First-principles data

crystal, space group, method, result
CuVO3, Im-3, DFT (r2SCAN), G-modulus 111 GPa; E 288 GPa
Ru2IrO7, P21/c, r2SCAN+rVV10, cell volume per atom 11 Å3/atom